Task: estimate the r2SCAN+rVV10 result for a free-standing (110) slab of nonpolar orthorhombic (Pbcn) HfO₂ with 4 cation layers (planes indexed using lattice constants 4.9, 5.7, 5.2 Å, after adsorption of 3 H₂O on each face of the 39 Å² cell) (remark: not checked against measurements).
Answer: energy relative to the bulk monoclinic (P21/c) phase and free H2O at 0 K 42.4 meV per cation and energy of the crystal that it was cut from relative to the bulk monoclinic (P21/c) phase 120.4 meV per cation

Q: What does ωB97M-V/SMD//B3LYP-D4 give for the aqueous cleavage of the Si-N bond of SiF3-NHSiH3 (a cluster model of silicon nitride) by water (helped by NH3) (3 further explicit waters, etchant at 1 mol/L, associative path) (remark: this method missed its lab check; in ωB97M-V/SMD it lies below a neighboring minimum, so is no barrier from that side)?
A: The Gibbs energy of the second transition state relative to the separated reactants (2 H transfers, 25 °C) is 4.9 kJ/mol, the Gibbs energy of the fourth transition state relative to the separated reactants (H transfer, 25 °C) is -14.7 kJ/mol and the Gibbs energy of the fifth transition state relative to the separated reactants (Si-N breaks, 25 °C) is -10.6 kJ/mol.

Task: estimate the scalar-relativistic ωB97M-V result for an isolated Ni⁰–Ba⁰ atom pair (lowest potential curve found, separated-atom asymptote set to zero) (remark: not checked against measurements).
Answer: interaction energy (0.7 Å apart) 710.1 eV, interaction energy (0.8 Å apart) 420.9 eV, interaction energy (0.9 Å apart) 249.1 eV, interaction energy (1 Å apart) 148.9 eV, interaction energy (1.1 Å apart) 90.53 eV and interaction energy (1.2 Å apart) 55.73 eV

Task: estimate the rev-vdW-DF2 result for the cleavage of adsorbed C₂H₄ into 2 surface-bound CH₂ fragments on the silicon-terminated (011) surface of PtSi (unit cell with b < a < c) (remark: not checked against measurements).
Answer: reaction energy (each species adsorbed separately) 1.33 eV